{"compound": "Mg2SeTe3Zn2", "space_group": "P-4m2, no. 115", "system": "shear strain of +2.25% between the [100] and [001] directions", "method": "hybrid DFT (HSE06)", "calculated band-gap energy [eV]": 2.49}
{"compound": "Mo2IrNi", "space_group": "P4/mmm", "method": "DFT (r2SCAN)", "C13 [GPa]": 220.5, "C33 [GPa]": 456.2, "C44 [GPa]": 176.3, "Poisson's ratio (Voigt–Reuss–Hill average)": 0.295, "longitudinal sound velocity vl (polycrystalline) [km/s]": 6.009, "vt (polycrystal) [km/s]": 3.238}
{"compound": "CuInPtSc", "space_group": "F-43m, no. 216", "method": "HSE12", "density of electronic states g(E) within roughly 0.2 eV on either side of the Fermi level [states/eV per atom]": 0.368, "mean Fermi velocity ⟨vF⟩ [10⁵ m/s]": 7.468}
{"compound": "O3Sr", "space_group": "Aea2, no. 41", "method": "DFT (PBEsol)", "atomic volume [Å3/atom]": 14.1}
{"compound": "MgS2Zn", "space_group": "R3m, no. 160", "method": "PET-OMAD-S (machine-learned potential)", "ΔHf [eV/atom]": -1.11}
{"compound": "Ga5InSe3Te3", "space_group": "Cm, no. 8", "method": "HSE06+D3(BJ)", "lowest optical phonon frequency at Γ (imaginary shown as negative) [cm^-1]": 44.33}
{"compound": "H5I2N", "space_group": "Imm2, no. 44", "method": "DFT-LDA", "shear modulus (VRH average) [GPa]": 5.65, "VRH-averaged elastic modulus E [GPa]": 15.10, "Poisson's ratio (Voigt–Reuss–Hill average)": 0.336}
{"compound": "PtRh2Ru", "space_group": "I-4m2, no. 119", "method": "SevenNet-l3i5 (machine-learned potential)", "C44 [GPa]": 129.1, "Poisson's ratio (Voigt–Reuss–Hill average)": 0.353, "longitudinal sound velocity vl (polycrystalline) [km/s]": 5.345, "vt (polycrystal) [km/s]": 2.549, "Debye temperature from elastic wave velocities [K]": 349.5}